Calculated properties

With PBEsol, we obtain for Sc8BiSbTe6 (space group Fmm2) a bulk modulus B0 of 69 GPa.

Calculations on CdGaAsS (space group R3m) with PBEsol yield a bulk modulus B0 of 65 GPa.

With PBEsol, we obtain for Pd4Au2Cu5 (space group C2/m) a bulk modulus B0 of 182 GPa.

Calculations on CsAsS3 (space group Immm) with PET-MAD-S 1.6 (machine-learned potential) yield a bulk modulus B0 of 10 GPa.

With PET-OMat-S (machine-learned potential), we obtain for CoPdPt7 (space group Fmm2) a bulk modulus B0 of 218 GPa.

With PET-OMat-S (machine-learned potential), we obtain for Mg3Zn3S5Se (space group Cm) a bulk modulus B0 of 59 GPa.

Calculations on Sr3Ca3HfO8 (space group C2/m) with r2SCAN yield a bulk modulus B0 of 101 GPa.

With PET-MAD-S 1.6 (machine-learned potential), we obtain for Mg2Pt4AlGa3 (space group Fmm2) a bulk modulus B0 of 114 GPa.

With optB88-vdW, we obtain for Pd3Pt3AlIn (space group C2/m) a bulk modulus B0 of 181 GPa.

Calculations on Cu3Pt2Ag4 (space group Fmm2) with EAM (force field) yield a bulk modulus B0 of 133 GPa.

With PBEsol, we obtain for Mg2HgZnS4 (space group I-42m) a bulk modulus B0 of 63 GPa.

Calculations on MgLi2SiSe4 (space group I-42m) with r2SCAN yield a bulk modulus B0 of 39 GPa.

Calculations on RbMgSb (space group P4/nmm) with PBEsol yield a bulk modulus B0 of 22 GPa.

With PET-OMat-S (machine-learned potential), we obtain for BaSr3Ir8Cu2Sb6 (space group Fmm2) a bulk modulus B0 of 110 GPa.

Calculations on BaSiTe3 (space group P-1) with PET-OMAD-S (machine-learned potential) yield a bulk modulus B0 of 15 GPa.

With PET-OMAD-S (machine-learned potential), we obtain for YScAlIn3Te6 (space group C2) a bulk modulus B0 of 34 GPa.